Task: estimate the HSE06 result for Bi on Sn's site in rutile SnO2 in P42/mnm (charge 0, spin 1/2, about D2h symmetry, nucleus: Sn with 6 O at 2.05 to 2.08 Å, 3.25 Å from the atom with the most spin, mean of 2 alike) (remark: the isotropic part lacks core polarization).
Answer: A(¹¹⁹Sn) principal value (smallest in magnitude) -141 MHz, intermediate-magnitude principal value of the ¹¹⁹Sn hyperfine tensor -143 MHz and tin-119 hyperfine tensor eigenvalue with the largest absolute value -144 MHz

Q: What does r2SCAN-D4//ωB97X-D3(BJ) give for the reactant complex of the gas-phase oxygen transfer Ru(CH3)Cp(CO) + N2O → RuO(CH3)Cp(CO) + N2 (multiplicity = 1) (remark: not checked against measurements)?
A: The enthalpy at 298 K with respect to the infinitely separated reactants is -21.6 kJ mol⁻¹.